Crystal & Space group & System & Method & Remark & Result \\
\hline
TiPt3Si6 & P3m1 & (11-20) surface, d_slab = 7.6 Å & GGA-PBEsol & - & density of states within about 0.2 eV of the Fermi level 0.473 states/eV per atom \\
ScZrGa4 & Imm2 & - & HSE & - & density of states within about 0.2 eV of the Fermi level 0.301 states/eV per atom \\
TiMo3S2Se6 & Cm & - & BEEF-vdW & - & density of states within about 0.4 eV of the Fermi level 0.341 states/eV per atom \\
BaFeCuGa5 & C2/m & - & PET-OMat-S (machine-learned potential) & - & volume 19.3 Å³ per atom \\
K2NaTiOF5 & I4mm & (100) surface, d_slab = 8.8 Å & HSE & - & electron affinity 2.17 eV \\
Ti5MoZn4 & P4/mmm & - & HSE & - & density of states within about 0.2 eV of the Fermi level 0.493 states/eV per atom \\
Y2Nb2C3 & P-1 & neutral Nb self-interstitial, 35-site supercell & r²SCAN+D3(BJ) & - & density of states within about 0.4 eV of the Fermi level 0.429 states/eV per atom \\
LaZnSi & I41md & neutral H interstitial, 30-atom cell & r²SCAN+D3(BJ) & - & density of states within about 0.4 eV of the Fermi level 0.513 states/eV per atom \\
Sr2PtPd3Si4 & C222 & Ni substituting for Pd (4-fold site), 1 in 9 & PET-OMat-S (machine-learned potential) & - & substitution energy 0.52 eV \\
K2BC3N3 & Fdd2 & P substituting for N (5-fold site), 1 in 12 & B3LYP & doubtful & computed widest gap near the Fermi level 2.537 eV \\
AlB2-type HfB2 & P6/mmm & - & SCAN & - & density of states within about 0.4 eV of the Fermi level 0.096 states/eV per atom \\
Mo2CrPdN & P4/mmm & - & MACE-MPA-0 (machine-learned potential) & - & volume 13.2 Å³ per atom \\
ZnTiNb2O8 & P2 & Zn-site In, 1 of 4 replaced & r²SCAN & - & computed widest gap near the Fermi level 2.966 eV; computed gap between filled and empty levels 0.000 eV \\
fluorite-type PtIn2 & - & Pt-site Sn, 1 of 8 replaced & PET-OMat-S (machine-learned potential) & - & substitution energy 1.88 eV \\
TiPdSi & Pnma & (110) surface, d_slab = 9.7 Å & GGA-PBEsol & - & surface energy 2.37 J/m² \\
CdGeN2 & Pna21 & (010) surface, 10.3 Å film & HSEsol+SOC & doubtful: it includes the strain energy of another functional's geometry & surface energy 1.70 J/m² \\